{"formula": "MnV4O8(AsO4)3", "sg": "P-4, No. 81", "xc": "r2SCAN+rVV10", "largest atom-resolved magnetic moment [μ_B]": 1.31, "magnetic polarization J [T]": 0.00, "lowest energy among non-FM spin configurations, referenced to FM [meV per magnetic atom]": -7}
{"formula": "NaTeOF5", "sg": "P1, No. 1", "xc": "DFT-r2SCAN", "mass density [g cm⁻³]": 3.63, "E_compound − E_competing phases [meV atom⁻¹]": 17, "atomisation energy per atom [eV/atom]": 3.51}
{"formula": "LaCoAl2", "sg": "Cmcm", "xc": "DFT-PBEsol", "modulus of elasticity in shear [GPa]": 47, "Young's modulus E [GPa]": 118}
{"formula": "PbY2F8", "sg": "C2/m", "xc": "r2SCAN+rVV10", "formation energy [eV/atom]": -4.0}
{"formula": "LiBTeO5", "sg": "P2_1/c, No. 14", "xc": "DD-RSH-CAM with spin-orbit coupling", "computed DD-RSH-CAM minimum direct gap minus fundamental gap [eV]": 0.00}
{"formula": "KGaO2", "sg": "Pbca, No. 61", "xc": "DFT-r2SCAN", "stabilisation energy of the self-trapped hole relative to the delocalised hole [eV]": 0.77, "self-trapped hole level depth [eV]": 1.98}
{"formula": "KBiO3", "sg": "R-3, No. 148", "xc": "DFT-r2SCAN", "formation energy [eV/atom]": -1.3}
{"formula": "Na8SrZnW2N8", "sg": "C2, No. 5", "xc": "DFT-HSE06", "magnetic moment [μB/atom]": 0.0}
{"formula": "Zn3BeO4", "sg": "Pmn2_1, No. 31", "xc": "DFT-r2SCAN", "magnetic moment [μB/atom]": 0.0}
{"formula": "NiRh3Al5O", "sg": "P-4m2", "xc": "DFT-r2SCAN", "mass density [g cm⁻³]": 6.82, "E_compound − E_competing phases [meV atom⁻¹]": 126, "atomisation energy per atom [eV/atom]": 5.46, "electronic DOS g(E_F) [per eV per atom]": 0.25}
{"formula": "Ti10Sn2C9", "sg": "P-3m1, No. 164", "xc": "DFT-r2SCAN", "magnetic moment [μB/atom]": 0.0}
{"formula": "Rb2PbBr4", "sg": "Pbca, No. 61", "xc": "DFT-HSE06", "computed band gap [eV]": 3.4}
{"formula": "TaWN", "sg": "P4/nmm", "xc": "r2SCAN+rVV10", "incompressibility [GPa]": 347}
{"formula": "Pd11Au2Hg2InSb2 (0 1 0)", "sg": "Cmmm, No. 65", "xc": "DFT-r2SCAN", "work function φ [eV]": 4.5}
{"formula": "ReFeP", "sg": "Pnma", "xc": "DFT-r2SCAN", "mass density [g cm⁻³]": 13.01, "E_compound − E_competing phases [meV atom⁻¹]": 51, "atomisation energy per atom [eV/atom]": 5.46, "electronic DOS g(E_F) [per eV per atom]": 0.26}
{"formula": "Ca3ZnO4", "sg": "P3_121, No. 152", "xc": "DFT-r2SCAN", "modulus of elasticity in shear [GPa]": 71, "Young's modulus E [GPa]": 177}
{"formula": "Sc2BeB2C (0001)", "sg": "P-6m2, No. 187", "xc": "DFT-r2SCAN", "E_surf [J/m²]": 2.2}
{"formula": "CaIrIn4", "sg": "Pmma", "case": "(001) surface", "xc": "DFT-r2SCAN", "work function φ [eV]": 3.5}
{"formula": "Nb7C6Sb2", "sg": "P-3m1, No. 164", "xc": "DFT-r2SCAN", "formation energy [eV/atom]": -0.6}
{"formula": "Gd2YO3BrF2", "sg": "P-3m1, No. 164", "xc": "r2SCAN+rVV10", "mass density [g cm⁻³]": 6.49, "E_compound − E_competing phases [meV atom⁻¹]": 56, "atomisation energy per atom [eV/atom]": 6.57}
{"formula": "Mg2Sc2O5", "sg": "Pbam, No. 55", "xc": "DFT-r2SCAN", "mass density [g cm⁻³]": 3.90, "atomisation energy per atom [eV/atom]": 6.24}
{"formula": "AgCuSb2S4", "sg": "P2_1/m, No. 11", "xc": "r2SCAN+D4", "formation energy [eV/atom]": -0.3}
{"formula": "In7AlAs8", "sg": "F-43m, No. 216", "xc": "r2SCAN+rVV10", "V/N [Å³/atom]": 27}
{"formula": "CoSbSe", "sg": "Pmn2_1, No. 31", "xc": "r2SCAN+D3", "V/N [Å³/atom]": 18}
{"formula": "CoHf3Te6", "sg": "R-3", "xc": "DFT-r2SCAN", "magnetic moment [μB/atom]": 0.0}
{"formula": "Cu3In2GaSe6", "sg": "C2, No. 5", "xc": "DFT-HSE06", "computed lowest direct bandgap [eV]": 0.99, "computed band-gap energy (incl. SOC) [eV]": 0.91}
{"formula": "Sr3GeO5", "sg": "P4/ncc, No. 130", "xc": "DFT-HSE06", "magnetic moment [μB/atom]": 0.0}
{"formula": "Hg4Zr12N11", "sg": "P-3m1, No. 164", "xc": "DFT-r2SCAN", "V/N [Å³/atom]": 14}
{"formula": "Mg16Hf15TiN32", "sg": "P-4m2, No. 115", "xc": "r2SCANh", "magnetic moment [μB/atom]": 0.0}
{"formula": "TaVMo4", "sg": "Cmmm", "case": "(001) surface", "xc": "DFT-r2SCAN", "E_surf [J/m²]": 3.0}
{"formula": "CuGeSbTe (0001)", "sg": "R-3m, No. 166", "xc": "r2SCAN+rVV10", "work function φ [eV]": 4.3}
{"formula": "alpha-Fe2O3", "sg": "R-3c", "case": "(11-20) surface", "xc": "r2SCAN+U+rVV10", "E_surf [J/m²]": 1.8, "measured": "Fe2O3 (R-3c): mean surface energy = 1.35 J/m² (300 K)"}